DFT results

Formula; Symmetry; System; Theory; Total spin population on the C atoms [electrons]; Total spin population on the Co atoms [electrons]; Total spin population on the Si atoms [electrons]
4H-SiC; P6_3mc, #186; cobalt at the silicon position (Co_Si), 4H polytype, Si(h) site, q = -2, S = 3/2, ~C_3v; HSE; 0.32; 2.50; 0.18